{"compound": "monolayer of Ga2S2Se adopting the α-In2Se3 structure, layer sequence S–Ga–Se–Ga–S from top to bottom", "system": "clamped-lattice coherent switching out of the fourfold-below, sixfold-above state, path coordinate s taken over all atoms", "method": "r2SCAN+rVV10", "remark": "not checked against measurements", "energy change from the starting configuration at s = 0.31 Å [meV per 5-atom cell]": 6.5, "energy change from the starting configuration at s = 0.54 Å [meV per 5-atom cell]": 17.0, "energy change from the starting configuration at s = 0.82 Å [meV per 5-atom cell]": 36.5, "energy change from the starting configuration at s = 1.1 Å [meV per 5-atom cell]": 55.5, "energy change from the starting configuration at s = 1.4 Å [meV per 5-atom cell]": 67.6, "energy change from the starting configuration at s = 1.61 Å [meV per 5-atom cell]": 70.4}